Simulation summary

a-HfO2 with 6.7 F/nm², reaction Hf* + 4 F* + 2 SiCl4(g) → Hf vacancy + HfF2Cl2(g) + 2 SiFCl3(g) at a top Hf atom (originally bonded to 5 F and 1 O), A = 1.19 nm² per surface cell
functional: HSE06-D3(BJ)//r2SCAN+rVV10
remark: r2SCAN+rVV10 missed its lab check on which materials etch; one patch of a glass that a learned potential made; the surface is metastable, as it has a lower form
overall reaction energy per atom removed: 3.36 eV

bulk HfF4 in C2/c, etch reaction HfF4(s) + 4 HCOOH(g) → Hf(HCOO)4(g) + 4 HF(g)
functional: HSE06-D3(BJ)//r2SCAN+rVV10
remark: only r2SCAN+rVV10 has a lab check's verdict
overall reaction energy per atom removed: 3.12 eV

alpha-AlF3(11-20), reaction Al* + 3 F* + SiH4(g) → Al vacancy + AlHF2(g) + SiH3F(g) at a top Al atom (originally bonded to 5 F), A = 1.39 nm² per surface cell
functional: rev-vdW-DF2//r2SCAN+rVV10
remark: r2SCAN+rVV10 missed its lab check on which materials etch
overall reaction energy per atom removed: 3.94 eV

five-coordinate site of GaF3(01-12), reaction Ga* + 3 F* + 2 SiI4(g) → Ga vacancy + GaFI2(g) + 2 SiFI3(g) at a top Ga atom (originally bonded to 5 F), A = 2.01 nm² per surface cell
functional: r2SCAN+rVV10
remark: this method missed its lab check on which materials etch
overall reaction energy per atom removed: 2.41 eV

crystalline MgCl2 in R-3m, etch reaction MgCl2(s) + N2H4(g) → MgCl2(N2H4)(g)
functional: r2SCAN+rVV10
overall reaction energy per atom removed: 1.31 eV

β-phase ZrF4(100), reaction Zr* + 4 F* + 3 NH3(g) → Zr vacancy + ZrF(NH2)3(g) + 3 HF(g) at a top Zr atom (originally bonded to 6 F), A = 1.54 nm² per surface cell
functional: ωB97M-V//r2SCAN+rVV10
remark: r2SCAN+rVV10 missed its lab check on which materials etch
overall reaction energy per atom removed: 7.24 eV

fluorinated α-Al2O3(0001) with 10.2×10¹⁴ F/cm², reaction Al* + 3 F* + 3 Si(CH3)3(OCH3)(g) → Al vacancy + Al(OCH3)3(g) + 3 SiF(CH3)3(g) at a top Al atom (originally bonded to 3 F and 3 O), 1.37 nm² supercell with the surface rebuilt
functional: HSE06-D3(BJ)//r2SCAN+rVV10
remark: r2SCAN+rVV10 missed its lab check on which materials etch; the starting site has a lower form; the surface has many rebuilt forms, and lower ones may exist
overall reaction energy per atom removed: 4.48 eV

non-crystalline HfF4, reaction Hf* + 4 F* + 3 H2(g) → Hf vacancy + HfH3F(g) + 3 HF(g) at a top Hf atom (originally bonded to 6 F), A = 1.39 nm² per surface cell
functional: HSE06-D3(BJ)//r2SCAN+rVV10
remark: r2SCAN+rVV10 missed its lab check on which materials etch; one site of one small amorphous model
overall reaction energy per atom removed: 9.11 eV

InF3(01-12), reaction In* + 3 F* + 3 HBr(g) → In vacancy + InBr3(g) + 3 HF(g) at a top In atom (originally bonded to 6 F), 1.17 nm² cell
functional: ωB97M-V//r2SCAN+rVV10
remark: r2SCAN+rVV10 missed its lab check on which materials etch
overall reaction energy per atom removed: 2.33 eV

crystalline LaF3 in P-3c1, etch reaction LaF3(s) + TMEDA(g) → LaF3(TMEDA)(g) (TMEDA = tetramethylethylenediamine)
functional: RPBE//r2SCAN+rVV10
remark: only r2SCAN+rVV10 has a lab check's verdict
overall reaction energy per atom removed: 1.32 eV

pristine β-Ga2O3(010), reaction Ga* + 3 H(Me2amd)(g) → Ga vacancy holding 3 H + Ga(Me2amd)3(g) (Me2amd = N,N'-dimethylacetamidinate) at a top Ga atom (originally bonded to 3 O), A = 1.37 nm² per surface cell
functional: r2SCAN+rVV10
remark: this method missed its lab check on which materials etch; the surface is metastable, as it has a lower form
overall reaction energy per atom removed: -2.70 eV